We ran r²SCAN on Sn3TiS4Se4 (space group C2, #5) and found that its length of lattice vector a is 12.88 Å, its b-axis lattice constant is 7.516 Å and its unit cell dimension c is 7.427 Å.
When a neutral Pd-on-Pt antisite in ScPtPd6 (space group P4/mmm) (32-atom cell) is calculated with GGA-PBEsol, the average DOS within approximately ±0.4 eV of the Fermi level is 1.155 states/eV per atom.
When gold at the copper position (Au(Cu)) in CuCoIrSi (space group F-43m, #216) (1 in 8) is calculated with r2SCAN+rVV10+SOC, the substitutional energy is 2.07 eV.
We ran PET-OMat-S (machine-learned potential) on In3AsSb2 (space group Cmc21, #36) and found that its mean atomic volume is 28.2 Å^3/atom.
We ran PET-MAD-S 1.6 (machine-learned potential) on the ZnCuPtTa(110) surface (space group F-43m, #216) (13.0 Å film) and found that its surface energy σ is 1.90 J/m².
We ran GGA-PBEsol on MnNb8 (space group I4/mmm, #139) and found that its bulk modulus is 191 GPa.
We ran vdW-DF-C09 on a thin film exposing the (010) face of CdTlSb (about 10 Å thick, with Na for the outermost Tl) and found that its calculated energy band gap is 0.72 eV.
We ran HSE06 on oxygen at the chlorine position (O(Cl)) in BiCoTlCl6 (space group P312, #149) (1 in 18) and found that its calculated widest gap in the density of states around E_F is 2.466 eV, its calculated energy of the lowest unoccupied state relative to the highest occupied state is 2.466 eV, its net spin magnetic moment per cell is 10 μB and its largest local magnetic moment (spin contribution) is 2.873 μB.